Computed values

compound; system; method; remark; result
amorphous InGaZnO_x (In/Ga/Zn molar ratio 2/3/1); O atom (bonded to 3 In at 2.05 to 2.16 Å), defect-free, melt-quenched sample 2; LAK on r2SCAN geometries; "such values missed their lab check; a learned potential made the glass"; ¹⁷O quadrupole coupling constant (C_Q) 5.44 MHz
pristine ruthenium (0001) substrate; "C atom (bonded to 3 H and Si; one of 3 alike) of intact adsorbed SiMe3Cl, 0.99 nm⁻² coverage"; r2SCAN on r2SCAN+rVV10 geometries; at best metastable, as a reacted form is lower; "atoms-in-molecules (AIM) charge on C in the ground state -0.76 e; C Bader charge (core-hole state, incl. hole charge) -1.45 e; Bader electrons gained by the adsorbate upon core-hole creation (overestimates the charge transfer) 0.34; peak-to-peak variation of the initial-state carbon 1s shift among like atoms 0.15 eV"